DFT results

tetragonal (P42/nmc) Hf0.5Zr0.5O2:Ho with Ho at a cation-site fraction of 6.25% and compensating V_O at an O-site fraction of 1.56%, unstressed, disorder represented by a single Hf15Zr15Ho2O63 quasirandom cell; r2SCAN+rVV10; average AIM (Bader) charge of Ho 2.22 e; average AIM (Bader) charge of Hf 2.73 e; average AIM (Bader) charge of Zr 2.70 e; average AIM (Bader) charge of O -1.36 e